| compound | symmetry | functional | computed lowest direct band-gap energy E_dir [eV] |
|---|---|---|---|
| CaAg₂SnTe₄ | I4̄2m | evGW0@r²SCAN | 1.559 |